Simulation summary

crystal & symmetry & system & functional & remark & E$_{surf}$ [J/m^2] \\
\hline
Li$_{2}$BaMgTe$_{3}$(201) surface & C2/m & - & DFT-r2SCAN & - & 0.28 \\
CoMnN$_{2}$(102) surface & I$\bar{4}$2d & - & DFT-r2SCAN & - & 1.57 \\
chalcopyrite BeSnAs$_{2}$(111) surface & I$\bar{4}$2d & - & DFT-r2SCAN & may be polar & 0.93 \\
Hg$_{3}$Zn$_{3}$Se$_{4}$S$_{2}$(132) surface & Fdd2 & - & r²SCAN+rVV10 & - & 0.45 \\
CuAl$_{31}$As$_{31}$At(11$\bar{2}$0) surface & R3m & - & DFT-r2SCAN & - & 0.79 \\
Cd$_{2}$Sn$_{7}$Te$_{10}$(0001) surface & R3m & - & DFT-r2SCAN & - & 0.06 \\
BaRhPdInSn(100) surface & P4/nmm & - & DFT-r2SCAN & - & 0.79 \\
Al4SiC4 & P63mc & (21-30) surface & DFT-r2SCAN & - & 1.74 \\
Zr$_{2}$AlN(21$\bar{3}$0) surface & P6$_{3}$/mmc & - & r²SCAN+rVV10 & - & 2.09 \\
Tl$_{2}$TiF$_{6}$(20$\bar{2}$1) surface & P$\bar{3}$m1 & - & r²SCAN+U+rVV10 & - & 0.30 \\
Ca$_{4}$Sb$_{2}$Te(001) surface & I$\bar{4}$2d & - & r²SCAN+rVV10 & - & 0.81 \\
Ni2AlSi & P21 & (100) surface, no spin & DFT-r2SCAN & - & 1.53 \\
Sc$_{4}$Zr$_{9}$S$_{24}$(2$\bar{1}$$\bar{1}$1) surface & P$\bar{3}$1m & - & r²SCAN+rVV10 & - & 0.63 \\
Cd$_{2}$TiTe$_{4}$(112) surface & I$\bar{4}$ & - & r²SCAN+rVV10 & - & 0.44 \\
Lu$_{6}$Nb$_{2}$C$_{7}$(100) surface & Fm$\bar{3}$m & - & DFT-r2SCAN & - & 1.33 \\
Y4Hf6Ga2N5 & C2/m & (001) surface & DFT-PBEsol & - & 1.48 \\